| Compound | Case | Theory | Remark | Result |
|---|---|---|---|---|
| otherwise H-terminated Si(110) | reaction SiHCl3(g) → SiHCl2* + Cl* (dissociative adsorption) at two top atoms that surface each other across a trough (bare Si and bare Si), A = 1.25 nm² per surface cell | HSE06-D3(BJ)//r2SCAN+rVV10 | r2SCAN+rVV10 missed its lab check on barriers | Ea from the adsorbed state 0.28 eV; transition-state energy relative to the separated reactants -0.17 eV; reverse activation energy 2.26 eV; overall activation energy, largest rise from any state to a later one 0.28 eV |
| H-covered Si(001)-2×1, with one Ge atom in the nearest like top site that isn't bonded to the site | reaction H* + H* → H2(g) (recombinative desorption) at neighbouring atoms of two dimers in one row (Si-H and Si-H), 2.36 nm² cell | rev-vdW-DF2//r2SCAN+rVV10 | r2SCAN+rVV10 missed its lab check on barriers | forward reaction barrier, Ea,fwd 2.08 eV; barrier for the back reaction of the adsorbed products -0.08 eV; energetic span of the reaction path, desorption included (largest rise from any state to a later one) 2.24 eV |
| SiO2 (amorphous, dried, strained exposed Si, 1.4 free OH/nm²) | reaction O-H* + Ge2H6 → O-GeH3* + GeH4, A = 1.45 nm² per cell | ωB97M-V//r2SCAN+rVV10 | r2SCAN+rVV10 missed its lab check on barriers; one patch of a glass that a learned potential made; the slab has a lower form | activation barrier relative to the adsorbed state 2.27 eV; transition-state energy relative to the separated reactants 1.68 eV |
| bare Ru(0001) | reaction C2H5S* + H2 → EtSH + H* at a full inhibitor layer of ethanethiol (bound by EtSH → C2H5S* + ½ H2; 6.3 per nm²), 1.57 nm² cell | r2SCAN+rVV10 | this method missed its lab check on layers' densities and losses; a lower path may exist | activation barrier relative to the adsorbed state 0.78 eV; transition-state energy relative to the separated reactants 0.74 eV; highest barrier measured from an on-path minimum 1.15 eV |